DFT results

crystal	space group	case	functional	average Poisson strain [%]
potassium niobate	P4mm	-2.25% uniaxial strain along [110]	r2SCAN meta-GGA	0.890
Hf5GaSn3	P6_3/mcm	-1% uniaxial strain along [1-100]	DFT (PBEsol)	0.244
Li8GeO6	P6_3cm	+3% uniaxial strain along [1-100]	DFT-LDA	-0.714
VWCN	R3m	-2% uniaxial strain along [0001]	r2SCAN meta-GGA	0.498